DFT results

1. hexagonal gallium nitride, fluorine interstitial defect, charge 0, spin 1/2, about Cs symmetry, nucleus: Ga with 1 F at 1.87 Å and 3 N at 1.90 to 1.92 Å, 3.03 Å from the atom with the most spin: PBEsol on HSE06 geometries (remark: this charge is never the stable one; the isotropic part lacks core polarization) Fermi contact term for ⁶⁹Ga -0.96 MHz, b(⁶⁹Ga) (axial hf term, A∥ = a + 2b) 0.35 MHz